DFT results

At the r²SCAN+rVV10 level, a complex of one sulfur vacancy and 2 hydrogen atoms near the interface of amorphous SiO2 on single-layer MoS2 (interface 1, 1.5 Å deep in the monolayer MoS2) (remark: one site in one model; not checked against measurements) shows a binding energy (positive if bound) relative to 2 separate atoms of interstitial H 0.4 Å into the monolayer MoS2 (Fermi level at the VBM of monolayer MoS2) of 1.03 eV and a binding energy (positive if bound) relative to 2 separate atoms of interstitial H 0.4 Å into the monolayer MoS2 (Fermi level at mid-gap of monolayer MoS2) of 2.04 eV.